Computed values

Ru growth on Ru(0001) by thermal ALD with an EBBDRu/O$_2$/CH$_3$OH pulse sequence, doses: 10 Pa for 2 s then 100 Pa for 10 s then 100 Pa for 10 s, with 5 s purges, PhEt: ethylbenzene by a mean-field microkinetic model on rev-vdW-DF2 (worse than guessing on published processes) (remark: this model missed its lab check; the precursor already loosens a ligand as it lands; the model has no sink for the precursor's carbon, so any that stays limits growth; rests on which adsorbates are assumed to crowd each other; the precursor may go on decomposing, so the real window may end far lower; the film may be impure) => onset temperature of the ALD window in a scan from 50 to 400 °C 150 °C
shorted FeCAP made of (001)-oriented Pca21 Hf$_{0.5}$Zr$_{0.5}$O$_2$ and W(110) electrodes, 8 cation layers thick, ordered alloy, bcc W strained to match the film, abrupt interfaces, single domain, polarization relative to cubic fluorite, 1/2 extra N per outermost cation at the top interface, P pointing toward that interface by LDA on r2SCAN+rVV10 geometries (remark: not checked against measurements) => Δ(E$_{CBM}$ − E$_F$) at the top interface relative to the stoichiometric termination -0.03 eV
ligand redistribution RuCl2(CO)3(g) + AlH3(g) → RuHCl(CO)3(g) + AlH2Cl(g) by ωB97X-D3(BJ) => d(Ru-Cl) for the reacting bond of reactant 1 2.31 Å, MBO of the reacting Ru–Cl bond in reactant 1 0.95, Hirshfeld atomic charge on ruthenium in reactant 1 0.39 e, length of the reacting Al–H bond in the second reactant 1.59 Å, Al-H Mayer BO (reacting bond, reactant 2) 0.95, Hirshfeld (stockholder) charge of aluminum in the second reactant 0.49 e
Mo(110) (clean surface), reaction BuNH2 → C4H10N* + H* (by C-H scission; BuNH2 = butylamine), simulation cell cross-section 1.12 nm² by RPBE//r2SCAN+rVV10 (remark: not checked against measurements) => reaction energy with the products still adsorbed, referenced to the separated reactants -0.25 eV